- monoclinic ZrO2 in P21/c, Ti on Zr's site next to interstitial O, charge +2: r²SCAN (remark: such values missed their lab check, which had only other elements) initial-state Zr 3d core-level shift ΔE<sub>B</sub> with respect to the perfect crystal for the atom at 3.2 Å from the defect centre 0.50 eV, initial-state Zr 3d core-level shift ΔE<sub>B</sub> with respect to the perfect crystal for the atom at 3.3 Å from the defect centre 0.53 eV, initial-state Zr 3d core-level shift ΔE<sub>B</sub> with respect to the perfect crystal for the atom at 3.6 Å from the defect centre 0.54 eV, initial-state Zr 3d core-level shift ΔE<sub>B</sub> with respect to the perfect crystal for the atom at 3.8 Å from the defect centre 0.38 eV
- ordered Hf<sub>0.5</sub>Zr<sub>0.5</sub>O<sub>2</sub> in Pc, No. 7, complex of substitutional W on the Hf site and an O vacancy (W<sub>Hf</sub>–V<sub>O</sub>), polar orthorhombic phase, alternating Hf/Zr (001) layers, charge state -2, O site coordinated by 2 Zr (2.04–2.16 Å) and 1 Hf (2.13 Å): r²SCAN (remark: such values missed their lab check, which had only other elements) initial-state Zr 3d core-level shift ΔE<sub>B</sub> with respect to the perfect crystal for the atom at 2.2 Å from the defect centre -1.27 eV, initial-state Zr 3d core-level shift ΔE<sub>B</sub> with respect to the perfect crystal for the atom at 2.5 Å from the defect centre -0.85 eV, initial-state Hf 4f core-level shift ΔE<sub>B</sub> with respect to the perfect crystal for the atom at 3.2 Å from the defect centre -0.33 eV, initial-state Zr 3d core-level shift ΔE<sub>B</sub> with respect to the perfect crystal for the atom at 4.9 Å from the defect centre -0.42 eV